First-principles data

* CsK2Bi [Fm-3m]: r2SCAN+rVV10 crystallographic density Dx 4.26 g/cm^3, formation energy with respect to competing phases -31 meV/atom
* Na3MoF6 [P21/c]: r2SCAN+U enthalpy of formation -2.96 eV/atom
* BP [P-6m2]: r2SCAN meta-GGA magnetic moment per atom 0.00 Bohr magnetons per atom
* NaLaFeO4 [P4/nmm]: r2SCAN+U+rVV10 (remark: the magnetic order is undecided) maximum on-site magnetic moment 3.22 μB, volume magnetization μ0M 0.52 T, absolute value of the spin polarization at EF 100 %, energy advantage of parallel spin alignment over the best alternative arrangement 2 meV per magnetic atom